* Bi2 La2 Pd1 Pt1 (R3m, #160): SevenNet-0 (machine-learned potential) bulk modulus 70 GPa